{"compound": "orthorhombic NbGaGe", "space_group": "Cmcm", "method": "r2SCAN meta-GGA", "lightness in the CIE L*a*b* color space": 76, "CIELAB a* (+ red, − green)": 1, "b* (CIELAB color)": 2, "colour coordinate C* (CIELAB)": 2}
{"compound": "BiU3O4", "space_group": "P4/mmm", "method": "r2SCAN+U", "lightness in the CIE L*a*b* color space": 56, "CIELAB a* (+ red, − green)": 2, "b* (CIELAB color)": 0.00, "colour coordinate C* (CIELAB)": 2}
{"compound": "orthorhombic Cu2Zn3Al", "space_group": "Fddd", "method": "r2SCAN meta-GGA", "lightness in the CIE L*a*b* color space": 90, "CIELAB a* (+ red, − green)": -1, "b* (CIELAB color)": 1, "colour coordinate C* (CIELAB)": 1}
{"compound": "hexagonal Mg3Pt3In2", "space_group": "P63/mcm", "method": "r2SCAN meta-GGA", "lightness in the CIE L*a*b* color space": 87, "CIELAB a* (+ red, − green)": 2, "b* (CIELAB color)": 10, "colour coordinate C* (CIELAB)": 10}
{"compound": "hexagonal ErMn2", "space_group": "P63/mmc", "method": "r2SCAN meta-GGA", "lightness in the CIE L*a*b* color space": 76, "CIELAB a* (+ red, − green)": 2, "b* (CIELAB color)": 3, "colour coordinate C* (CIELAB)": 4}
{"compound": "MgHfPdZn", "space_group": "F-43m", "method": "r2SCAN meta-GGA", "lightness in the CIE L*a*b* color space": 71, "CIELAB a* (+ red, − green)": 4, "b* (CIELAB color)": 3, "colour coordinate C* (CIELAB)": 5}
{"compound": "rhombohedral Ba2Mg12In5", "space_group": "R-3m", "method": "r2SCAN meta-GGA", "lightness in the CIE L*a*b* color space": 89, "CIELAB a* (+ red, − green)": 0.00, "b* (CIELAB color)": 0.00, "colour coordinate C* (CIELAB)": 0.00}
{"compound": "Cs3Tl2Br7", "space_group": "I4/mmm", "method": "r2SCAN+rVV10", "lightness in the CIE L*a*b* color space": 41, "CIELAB a* (+ red, − green)": -6, "b* (CIELAB color)": 7, "colour coordinate C* (CIELAB)": 9}
{"compound": "Sc2Ga", "space_group": "P63/mmc", "method": "r2SCAN meta-GGA", "lightness in the CIE L*a*b* color space": 74, "CIELAB a* (+ red, − green)": 2, "b* (CIELAB color)": 6, "colour coordinate C* (CIELAB)": 6}
{"compound": "monoclinic Sc6CO5", "space_group": "C2/m", "method": "r2SCAN meta-GGA", "lightness in the CIE L*a*b* color space": 89, "CIELAB a* (+ red, − green)": -7, "b* (CIELAB color)": 41, "colour coordinate C* (CIELAB)": 42}
{"compound": "monoclinic La3Au7Si4", "space_group": "C2/m", "method": "r2SCAN meta-GGA", "lightness in the CIE L*a*b* color space": 79, "CIELAB a* (+ red, − green)": 0.00, "b* (CIELAB color)": 2, "colour coordinate C* (CIELAB)": 2}
{"compound": "monoclinic RuOF", "space_group": "P21/c", "method": "r2SCAN meta-GGA", "lightness in the CIE L*a*b* color space": 65, "CIELAB a* (+ red, − green)": 3, "b* (CIELAB color)": 7, "colour coordinate C* (CIELAB)": 8}
{"compound": "rhombohedral YZr3Zn4", "space_group": "R-3m", "method": "r2SCAN meta-GGA", "lightness in the CIE L*a*b* color space": 78, "CIELAB a* (+ red, − green)": 0.00, "b* (CIELAB color)": 4, "colour coordinate C* (CIELAB)": 4}
{"compound": "cubic ZrTiMnIr", "space_group": "F-43m", "method": "r2SCAN meta-GGA", "lightness in the CIE L*a*b* color space": 82, "CIELAB a* (+ red, − green)": -2, "b* (CIELAB color)": -3, "colour coordinate C* (CIELAB)": 4}
{"compound": "CuAg3Zn4", "space_group": "P4/mmm", "method": "r2SCAN meta-GGA", "lightness in the CIE L*a*b* color space": 85, "CIELAB a* (+ red, − green)": 5, "b* (CIELAB color)": 8, "colour coordinate C* (CIELAB)": 10}
{"compound": "monoclinic TaNiSe3", "space_group": "P21/m", "method": "r2SCAN+rVV10", "lightness in the CIE L*a*b* color space": 68, "CIELAB a* (+ red, − green)": 1, "b* (CIELAB color)": 6, "colour coordinate C* (CIELAB)": 6}
{"compound": "orthorhombic Ca3Ga2Ge2", "space_group": "Immm", "method": "r2SCAN meta-GGA", "lightness in the CIE L*a*b* color space": 72, "CIELAB a* (+ red, − green)": 0.00, "b* (CIELAB color)": -4, "colour coordinate C* (CIELAB)": 4}
{"compound": "tetragonal Ir2CoGa", "space_group": "P4/mmm", "method": "r2SCAN meta-GGA", "lightness in the CIE L*a*b* color space": 78, "CIELAB a* (+ red, − green)": -2, "b* (CIELAB color)": -1, "colour coordinate C* (CIELAB)": 2}
{"compound": "LuNi2 Laves phase", "method": "r2SCAN meta-GGA", "lightness in the CIE L*a*b* color space": 83, "CIELAB a* (+ red, − green)": -3, "b* (CIELAB color)": 7, "colour coordinate C* (CIELAB)": 8}
{"compound": "cubic Y4PS3", "space_group": "Pm-3m", "method": "r2SCAN meta-GGA", "lightness in the CIE L*a*b* color space": 68, "CIELAB a* (+ red, − green)": 33, "b* (CIELAB color)": 51, "colour coordinate C* (CIELAB)": 60}
{"compound": "orthorhombic Mg2Ag2Ga", "space_group": "Cmc21", "method": "r2SCAN meta-GGA", "lightness in the CIE L*a*b* color space": 88, "CIELAB a* (+ red, − green)": 2, "b* (CIELAB color)": -1, "colour coordinate C* (CIELAB)": 3}
{"compound": "monoclinic Sc3OsC4", "space_group": "C2/m", "method": "r2SCAN meta-GGA", "lightness in the CIE L*a*b* color space": 71, "CIELAB a* (+ red, − green)": 2, "b* (CIELAB color)": -1, "colour coordinate C* (CIELAB)": 2}
{"compound": "orthorhombic DyNiAl4", "space_group": "Cmcm", "method": "r2SCAN meta-GGA", "lightness in the CIE L*a*b* color space": 80, "CIELAB a* (+ red, − green)": -1, "b* (CIELAB color)": -1, "colour coordinate C* (CIELAB)": 1}
{"compound": "monoclinic TaPd3Au4", "space_group": "C2/m", "method": "r2SCAN meta-GGA", "lightness in the CIE L*a*b* color space": 83, "CIELAB a* (+ red, − green)": -3, "b* (CIELAB color)": 0.00, "colour coordinate C* (CIELAB)": 3}